monoclinic Ba2CaLi4P4Sr [C2/m, No. 12], uniaxially strained by +0.75% along [100] by HSE -> maximum distance from Li to its first-shell neighbors 2.599 angstrom, mean ε_trans -0.146 %